Q: What does rVV10 give for LaCoGe3 [I4mm]?
A: The heat of formation is -0.55 eV/atom.

Q: What does HSE06 hybrid DFT give for scheelite lithium gadolinium tetrafluoride?
A: The G_iso is 33.2 GPa, the Young's modulus of a randomly oriented polycrystal is 87.6 GPa, the orientation-averaged Poisson's ratio is 0.320, the elastic constant C11 is 116 GPa, the elastic constant C12 is 53.8 GPa and the elastic constant C13 is 61.0 GPa.